r2SCAN meta-GGA run on glassy In0.54Ga0.17Zn0.17Sn0.12O1.475 (remark: a learned potential made the glass) finished: static dielectric constant = 15.2
r2SCAN meta-GGA run on glassy Sn0.62In0.26Zn0.12O1.75 (remark: a learned potential made the glass) finished: static dielectric constant = 14.4
r2SCAN meta-GGA run on glassy In0.19Ge0.1Te0.65S0.06 (remark: a learned potential made the glass) finished: static dielectric constant = 26.7
r2SCAN meta-GGA run on amorphous La59Nb41 oxide (remark: a learned potential made the glass) finished: static dielectric constant = 22.8